Computed values

Formula  Symmetry  Method  Remark  Alloy formation enthalpy from the P4/nmm parent compounds VCuAs and VReAs [meV/atom]
V2ReCuAs2  Imma  LDA  doubtful: it includes the strain energy of another functional's geometry  -50.61